Within r²SCAN+rVV10 + harmonic transition-state theory on rescaled r²SCAN geometries and vibrations, migration of the chlorine interstitial in Mo$_{3}$Al (Pm-3n) (remark: not checked against measurements; most of the impurity would be trapped at vacancies, so a measured diffusivity would be lower) is found to have a log10 of the diffusion coefficient in m²/s at 100 °C of -10.6, a log10 of the diffusion coefficient in m²/s at 400 °C of -8.7, a log10 of the diffusion coefficient in m²/s at 800 °C of -7.9, a diffusion E$_{a}$ (local Arrhenius slope, 400 °C) of 0.31 eV and a base-10 logarithm of the Arrhenius prefactor for diffusion in m²/s at 400 °C of -6.4.

Migration of the nitrogen interstitial in TiSi (Pnma) (in the fastest direction, along [010]) was studied in PBEsol + harmonic transition-state theory on rescaled r²SCAN geometries and vibrations (remark: not checked against measurements), where its log10 of the diffusion coefficient in m²/s at 100 °C equals -22.8, its log10 of the diffusion coefficient in m²/s at 400 °C equals -15.6, its log10 of the diffusion coefficient in m²/s at 800 °C equals -12.2, its diffusion E$_{a}$ (local Arrhenius slope, 400 °C) equals 1.20 eV and its base-10 logarithm of the Arrhenius prefactor for diffusion in m²/s at 400 °C equals -6.6.

Migration of the hydrogen interstitial in Ti$_{2}$CN (I4$_{1}$/amd) (no tunneling, in the fastest direction, along [001]) was studied in r²SCAN + harmonic transition-state theory (remark: not checked against measurements; most of the impurity would be trapped at vacancies, so a measured diffusivity would be lower), where its log10 of the diffusion coefficient in m²/s at 100 °C equals -12.7, its log10 of the diffusion coefficient in m²/s at 400 °C equals -9.8, its log10 of the diffusion coefficient in m²/s at 800 °C equals -8.5, its diffusion E$_{a}$ (local Arrhenius slope, 400 °C) equals 0.48 eV and its base-10 logarithm of the Arrhenius prefactor for diffusion in m²/s at 400 °C equals -6.2.

Within r²SCAN+rVV10 + harmonic transition-state theory on rescaled r²SCAN geometries and vibrations, migration of the carbon interstitial in Pd (Fm-3m) (remark: the same calculation in r2SCAN missed its lab check on diffusivities; run without spin, though r2SCAN would give the crystal moments) is found to have a log10 of the diffusion coefficient in m²/s at 100 °C of -23.3, a log10 of the diffusion coefficient in m²/s at 400 °C of -15.7, a log10 of the diffusion coefficient in m²/s at 800 °C of -12.2, a diffusion E$_{a}$ (local Arrhenius slope, 400 °C) of 1.27 eV and a base-10 logarithm of the Arrhenius prefactor for diffusion in m²/s at 400 °C of -6.2.

Within RPBE + harmonic transition-state theory on rescaled r²SCAN geometries and vibrations, migration of the hydrogen interstitial in AuAl$_{2}$ (Fm-3m) (no tunneling) (remark: not checked against measurements; rough, as the barrier is comparable to kT) is found to have a log10 of the diffusion coefficient in m²/s at 100 °C of -8.0, a log10 of the diffusion coefficient in m²/s at 400 °C of -7.8, a log10 of the diffusion coefficient in m²/s at 800 °C of -7.8, a diffusion E$_{a}$ (local Arrhenius slope, 400 °C) of 0.03 eV and a base-10 logarithm of the Arrhenius prefactor for diffusion in m²/s at 400 °C of -7.6.

Migration of the oxygen interstitial in Au (Fm-3m) was studied in RPBE + harmonic transition-state theory on rescaled r²SCAN geometries and vibrations (remark: the same calculation in r2SCAN missed its lab check on diffusivities; most of the impurity would be trapped at vacancies, so a measured diffusivity would be lower), where its log10 of the diffusion coefficient in m²/s at 100 °C equals -13.2, its log10 of the diffusion coefficient in m²/s at 400 °C equals -10.1, its log10 of the diffusion coefficient in m²/s at 800 °C equals -8.7, its diffusion E$_{a}$ (local Arrhenius slope, 400 °C) equals 0.51 eV and its base-10 logarithm of the Arrhenius prefactor for diffusion in m²/s at 400 °C equals -6.3.

Migration of the hydrogen interstitial in TiSi$_{2}$ (Fddd) (no tunneling, with a the shortest axis and c the longest, in the slowest direction, along [100]) was studied in r²SCAN + harmonic transition-state theory (remark: not checked against measurements), where its log10 of the diffusion coefficient in m²/s at 100 °C equals -12.2, its log10 of the diffusion coefficient in m²/s at 400 °C equals -9.7, its log10 of the diffusion coefficient in m²/s at 800 °C equals -8.6, its diffusion E$_{a}$ (local Arrhenius slope, 400 °C) equals 0.41 eV and its base-10 logarithm of the Arrhenius prefactor for diffusion in m²/s at 400 °C equals -6.6.

Migration of the argon interstitial in CuAl$_{2}$ (I4/mcm) (in the slowest direction, within the (001) plane) was studied in r²SCAN + harmonic transition-state theory (remark: not checked against measurements; the small cell strains the interstitial, raising its energy; the small cell strains the saddle, raising its energy; one saddle of the network is mostly a move of host atoms, with an assumed prefactor; most of the impurity would be trapped at vacancies, so a measured diffusivity would be lower), where its log10 of the diffusion coefficient in m²/s at 100 °C equals -33.2, its log10 of the diffusion coefficient in m²/s at 400 °C equals -21.3, its log10 of the diffusion coefficient in m²/s at 800 °C equals -15.9, its diffusion E$_{a}$ (local Arrhenius slope, 400 °C) equals 1.97 eV and its base-10 logarithm of the Arrhenius prefactor for diffusion in m²/s at 400 °C equals -6.6.

Within RPBE + harmonic transition-state theory on rescaled r²SCAN geometries and vibrations, migration of the boron interstitial in Al (Fm-3m) (remark: the same calculation in r2SCAN missed its lab check on diffusivities) is found to have a log10 of the diffusion coefficient in m²/s at 100 °C of -16.7, a log10 of the diffusion coefficient in m²/s at 400 °C of -11.7, a log10 of the diffusion coefficient in m²/s at 800 °C of -9.4, a diffusion E$_{a}$ (local Arrhenius slope, 400 °C) of 0.83 eV and a base-10 logarithm of the Arrhenius prefactor for diffusion in m²/s at 400 °C of -5.6.

O migration by the interstitial mechanism in Ir (Fm-3m) was studied in RPBE + harmonic transition-state theory on rescaled r²SCAN geometries and vibrations (remark: the same calculation in r2SCAN missed its lab check on diffusivities; most of the impurity would be trapped at vacancies, so a measured diffusivity would be lower), where its log10 of the diffusion coefficient in m²/s at 100 °C equals -35.9, its log10 of the diffusion coefficient in m²/s at 400 °C equals -22.6, its log10 of the diffusion coefficient in m²/s at 800 °C equals -16.5, its diffusion E$_{a}$ (local Arrhenius slope, 400 °C) equals 2.21 eV and its base-10 logarithm of the Arrhenius prefactor for diffusion in m²/s at 400 °C equals -6.1.

Within r²SCAN + harmonic transition-state theory, migration of the carbon interstitial in W (Im-3m) (remark: this method missed its lab check on diffusivities) is found to have a log10 of the diffusion coefficient in m²/s at 100 °C of -28.3, a log10 of the diffusion coefficient in m²/s at 400 °C of -18.6, a log10 of the diffusion coefficient in m²/s at 800 °C of -14.1, a diffusion E$_{a}$ (local Arrhenius slope, 400 °C) of 1.61 eV and a base-10 logarithm of the Arrhenius prefactor for diffusion in m²/s at 400 °C of -6.6.

Within RPBE + harmonic transition-state theory on rescaled r²SCAN geometries and vibrations, O migration by the interstitial mechanism in IrSi (Pnma) (in the slowest direction, along [100]) (remark: not checked against measurements; one hop wasn't confirmed by a DFT saddle, so a barrier may be higher; most of the impurity would be trapped at vacancies, so a measured diffusivity would be lower) is found to have a log10 of the diffusion coefficient in m²/s at 100 °C of -19.5, a log10 of the diffusion coefficient in m²/s at 400 °C of -13.7, a log10 of the diffusion coefficient in m²/s at 800 °C of -11.0, a diffusion E$_{a}$ (local Arrhenius slope, 400 °C) of 0.97 eV and a base-10 logarithm of the Arrhenius prefactor for diffusion in m²/s at 400 °C of -6.5.